Within ωB97X-D3(BJ), the gas-phase oxidative addition Rh(EtCp) + HBr → RhH(EtCp)Br is found to have a Br···H distance for the cleaved bond in the product of 2.76 Å, a Mayer bond order between the formerly bonded Br and H atoms in the product of 0.03, a r_Rh–Br (new bond, product geometry) of 2.38 Å, a Mayer bond order of the new Rh-Br bond in the product of 0.87, a r_Rh–H (new bond, product geometry) of 1.56 Å and a Mayer bond order of the new Rh-H bond in the product of 0.90.